Q: What does r2SCAN give for orthorhombic CdP2?
A: The θD from the mean sound velocity is 315.4 K.

Q: What does r2SCAN give for tetragonal Sr2RhAuN (space group P4/mmm)?
A: The D(E) averaged from about 0.2 eV below to about 0.2 eV above EF is 0.408 states/eV per atom, the intraband plasma frequency ωp (isotropic average) is 4.728 eV, the Drude plasma frequency for light polarized in the basal plane is 3.005 eV, the free-carrier plasma energy in the c direction is 7.000 eV, the (ρλ)_avg over directions is 15.82 10⁻¹⁶ Ω m² and the basal-plane ρλ is 33.48 10⁻¹⁶ Ω m².

Q: What does PET-OMAD-S (machine-learned potential) give for tetragonal HfFeGa5 (space group P4/mmm) (uniaxially strained by -3.6% along [100]) (remark: without LO-TO splitting)?
A: The top zone-centre optical mode is 331 cm-1.

Q: What does optPBE-vdW give for trigonal MgZn5S4Se2 (space group P3m1)?
A: The bulk modulus K is 61 GPa.

Task: estimate the LC-ωPBE result for trigonal NaAlMo2O8 (space group P-3m1).
Answer: elastic stiffness coefficient c33 48.86 GPa, elastic stiffness coefficient c44 27.75 GPa, Poisson's ratio from the Hill-averaged bulk and shear moduli 0.236, isotropic aggregate VP 5.265 km/s, transverse elastic wave velocity in the polycrystal 3.094 km/s and θD from the mean sound velocity 423.2 K

Task: estimate the MS1 result for orthorhombic BaAl (space group Cmcm) (remark: doubtful: it relaxed to a cell whose proportions differ from the given one's by over 8%).
Answer: formation energy -0.19 eV/atom

Q: What does PBEsol+DMFT give for cubic TiTaMnIr (space group F-43m)?
A: The calculated bandgap is 0.00 eV.

Task: estimate the BEEF-vdW result for rhombohedral ordered HgSe0.8Te0.2 (space group R3m).
Answer: volume per atom 33.2 A^3/atom

Task: estimate the LDA (VWN) result for CaIrAs (space group P-6m2).
Answer: D(E) averaged from about 0.2 eV below to about 0.2 eV above EF 0.628 states/eV per atom and ⟨vF⟩ 5.139 10⁵ m/s

Q: What does PET-OMat-S (machine-learned potential) give for monoclinic ordered In0.25Al0.75P0.5Sb0.5 (space group Cm) (cell parameters taken from GaAl3P2Sb2)?
A: The minimum optical phonon frequency ω_min at the Γ point (imaginary modes negative) is 45.33 cm-1.

Q: What does WC give for tetragonal AlGa2Ge (space group P4/mmm) (remark: without LO-TO splitting)?
A: The top zone-centre optical mode is 208 cm-1.

Task: estimate the HSE06 result for tetragonal Y4Al2O (space group I4/mmm).
Answer: calculated bandgap 0.00 eV

Task: estimate the r2SCAN result for rhombohedral ThOsH6 (space group R-3m) (P = 6 GPa).
Answer: volume per atom 8.2 A^3/atom

Q: What does rVV10 give for monoclinic BiSbAlS4I (space group Cm)?
A: The CBM effective mass is 0.42 m_0.

Q: What does r2SCAN give for cubic CaCu4In (space group F-43m)?
A: The volume per atom is 15.5 A^3/atom.

Task: estimate the SevenNet-l3i5 (machine-learned potential) result for monoclinic TiNbAl6 (space group C2/m).
Answer: volume per atom 16.0 A^3/atom

Q: What does r2SCAN give for orthorhombic Cs2MgBrClI2 (space group Immm)?
A: The static dielectric constant κ is 8.8.

Q: What does HISS+SOC give for monoclinic BaHBrCl (space group Pm) (P = 1 GPa)?
A: The calculated lowest direct bandgap is 6.875 eV.

Task: estimate the HSE06 result for Au2CrO2 (space group P-3m1) (-0.5% biaxial strain in the (0001) plane).
Answer: volume per atom 13.0 A^3/atom

Task: estimate the PET-OMat-S (machine-learned potential) result for Cu3Au-type Pt3In (uniaxially strained by +3.6% along [001]).
Answer: minimum optical phonon frequency ω_min at the Γ point (imaginary modes negative) 86.12 cm-1

Q: What does r2SCAN give for monoclinic ordered Si0.5Ge1.5C3 (space group Cm)?
A: The hole effective mass mh* harmonically averaged over directions is 0.275 m_0 and the highest zone-center phonon frequency of the computed cell is 936.9 cm-1.

Q: What does TASK give for orthorhombic ordered In0.8Al0.2As0.6Sb0.4 (space group Imm2)?
A: The calculated bandgap is 0.62 eV.

Q: What does PBEsol give for tetragonal BaYIn2 (space group P4/mmm)?
A: The D(E) averaged from about 0.2 eV below to about 0.2 eV above EF is 0.693 states/eV per atom, the ⟨vF⟩ is 4.202 10⁵ m/s, the G_VRH is 19.44 GPa, the modulus of elasticity (Hill average) is 50.42 GPa, the elastic stiffness coefficient c11 is 48.94 GPa and the elastic stiffness coefficient c12 is 40.33 GPa.

Task: estimate the AM05 result for trigonal InGaNBi (space group P3m1).
Answer: minimum optical phonon frequency ω_min at the Γ point (imaginary modes negative) 29.00 cm-1